Within HSE06, the tetragonal Fe2CoPtNi2 (1 1 0) surface (P4mm) (3.6 Å film) is found to have a workfunction of 4.51 eV.

Na_Ba in monoclinic Rb2BaO2 (C2/m) (1 in 7) was studied in PBEsol, where its net spin magnetization integrated over the cell equals 1 μB and its highest spin moment of any atom equals 0.085 μB.